formula & case & method & remark & mean tilt of the tails from the surface normal [degrees] \\
\hline
bare Cu(111) & ordered monolayer of the carboxylic acid C12H25NO2 (R-COOH → RCOO* + ½ H2, R = 11-aminoundecyl), 5.21 molecules per nm², 2 per cell & rev-vdW-DF2 & this kind of calculation missed its lab check; such tilts were far too large & 29.5 \\